Calculated properties

formula; space group; case; method; remark; result
Sc2Sb; -; (101) film, about 7 Å thick, with Lu for the outermost Sc; HSE06; -; density of states within about 0.2 eV of the Fermi level 0.946 states/eV per atom
hafnium silver antimonide (Hf6AgSb2); -; (10-10) slab, about 13 Å thick (on the ordered crystal's own axes), with Ti for the outermost Hf; HSEsol; -; "density of states within about 0.2 eV of the Fermi level 0.457 states/eV per atom; spin polarisation near the Fermi level -1.98 %; largest spin moment on one atom 1.625 μB"
Ti2MoMn3 intermetallic; -; (110) slab, about 8 Å thick, with Co for the outermost Mn; r2SCAN; -; density of states within about 0.2 eV of the Fermi level 0.637 states/eV per atom
orthorhombic Mo2Ti2CN; Imm2, No. 44; (010) slab, 4.2 Å film; r2SCAN; -; density of states within about 0.2 eV of the Fermi level 0.621 states/eV per atom
HfAgCuIn; F-43m; -; HSE06; -; "density of states within about 0.2 eV of the Fermi level 0.280 states/eV per atom; mean Fermi velocity 8.686 10⁵ m/s"
YRuSi; Pnma; (010) surface, 8.6 Å film; PBEsol; -; density of states within about 0.2 eV of the Fermi level 0.712 states/eV per atom
MgLa2Y; P4mm; -; PBEsol; -; "density of states within about 0.2 eV of the Fermi level 1.253 states/eV per atom; mean Fermi velocity 2.853 10⁵ m/s; shear modulus (Hill average) 21.27 GPa; Young's modulus (Hill average) 52.63 GPa; elastic constant C11 60.84 GPa; elastic constant C12 10.67 GPa"
ScAl2; P6/mmm; (11-20) surface, 6.7 Å film; mBEEF; -; density of states within about 0.2 eV of the Fermi level 0.616 states/eV per atom
La2CrGa6; Fm-3m; -; HSE06; "not the ground state; doubtful"; density of states within about 0.2 eV of the Fermi level 0.316 states/eV per atom
tetragonal LaScTiIr2 intermetallic; I-4m2, No. 119; (100) slab, 6.4 Å film; optB86b-vdW; -; density of states within about 0.2 eV of the Fermi level 0.908 states/eV per atom
Zr4Zn3Al; P4/mmm; (110) surface, 6.5 Å film; LDA; -; density of states within about 0.2 eV of the Fermi level 1.116 states/eV per atom
Ca3Mg2Ag; P4/mmm; (110) surface, 10.5 Å film; LDA; -; density of states within about 0.2 eV of the Fermi level 0.833 states/eV per atom